The point defect Cu$_{i}$ in ferroelectric orthorhombic HfO$_{2}$ was studied in HSE (remark: this charge state isn't settled), where its Cu–O nearest-neighbour bond length for charge -3 equals 2.00 Å.